With r²SCAN+rVV10 with HSE06 band edges, we obtain for Fe (110) on top of AlF3 (11−20) an n-SBH of 3.39 eV.

Calculations on the junction between CaHf0.5Ge0.5O3 and NaTaO3, pseudomorphic on CaHf0.5Ge0.5O3(001) with a dielectric-dependent hybrid + SOC yield a VBO (first layer − the second layer) of -0.112 eV, a computed band gap Eg of the first layer of 7.057 eV and a computed band gap Eg of the second layer of 4.487 eV.

With r2SCAN meta-GGA, we obtain for crystalline Ti3HfN4 on amorphous ZrO2 with 2 O/nm² between them (remark: a learned potential made the glass) a workfunction of the detached gate metal of 4.437 eV and an unrelaxed work of adhesion of 3.588 J/m^2.

With r2SCAN meta-GGA, we obtain for the 4H-SiC–Ga0.6Hf0.4O1.7 interface (remark: a learned potential made the glass) a gate dielectric density of 6.637 g/cm³ and an insulator's high-frequency relative permittivity ε∞ of 3.591.

Calculations on the ScB12/Ge (111) interface with r²SCAN with HSE06 band edges (remark: this method failed its lab check) yield an n-SBH of 0.23 eV and a p-SBH of 0.42 eV.

With HSE06 + SOC, we obtain for the junction between In0.9375Al0.0625As0.5P0.25Sb0.25 and InAs0.0625P0.6875Sb0.25, pseudomorphic on InAs(001) a CBO (second layer − the first layer) of 0.153 eV, a VBO (first layer − the second layer) of 0.131 eV, a computed band gap Eg of the first layer of 0.338 eV and a computed band gap Eg of the second layer of 0.622 eV.

Calculations on a ZrB12 (100) [Fm-3m]/CuSe2 (010) [Pnnm] junction with r²SCAN+rVV10 yield a work of separation of 1.54 J/m^2, a shortest distance across the interface of 2.04 angstrom and a contact potential difference Φ(film) − Φ(substrate) of -1.31 eV.

Calculations on an Al2O3 (100) [C2/m]/RuAl (110) [Pm-3m] junction with r²SCAN+rVV10 (remark: this method missed its lab check) yield a film material's bulk k-value (static, out-of-plane) of 8.03 and a bulk ε∞ of the film material along the surface normal of 3.01.

With r2SCAN meta-GGA, we obtain for a GaZr gate electrode on HfO2 (remark: a learned potential made the glass) a workfunction of the detached gate metal of 3.514 eV and an unrelaxed work of adhesion of 2.234 J/m^2.

Calculations on the TiRh3/GaN (000-1) interface with r2SCAN meta-GGA yield a γ_int of 1.35 J/m^2.

With a dielectric-dependent hybrid + SOC, we obtain for the junction between β-(Al0.25Ga0.75)2O3 and β-Al0.75In0.5Ga0.75O3, pseudomorphic on β-Ga2O3(001) a CBO (second layer − the first layer) of -0.311 eV, a computed band gap Eg of the first layer of 5.391 eV and a computed band gap Eg of the second layer of 4.990 eV.

With r2SCAN meta-GGA, we obtain for the OsB2/ZnO (0001) interface a γ_int of 1.06 J/m^2.

Calculations on Ga- or In-site B at the In0.25Ga0.75N-on-GaN(0001) interface (at a coverage of 2.85 × 10¹⁴ atoms cm⁻²) with HSE06 hybrid DFT yield a dopant energy on the Ga sublattice deep inside GaN, relative to the primary interface site of 0.65 eV, an E_rel (Ga site, In0.25Ga0.75N atomic layer 2, main interface site = 0) of 0.00 eV and a dopant energy on the Ga sublattice deep inside In0.25Ga0.75N, relative to the primary interface site of 0.08 eV.

With r²SCAN+rVV10, we obtain for a Ba2HfS4 (101) [I4/mmm]/HfZrO4 (110) [P-1] [baddeleyite (110)] junction a work of separation of 1.40 J/m^2, a shortest distance across the interface of 1.97 angstrom and an interface dipole of 0.12 eV.

With r²SCAN+rVV10, we obtain for a Bi4Se3 (0001) [R-3m]/MoS2 (0001) [R3m] junction (remark: this method failed a lab check: work of separation) a work of separation of 0.30 J/m^2.

With r²SCAN+rVV10, we obtain for Rh (111) on top of BaO-terminated BaSnO3 (001) a film–substrate separation of 2.62 angstrom.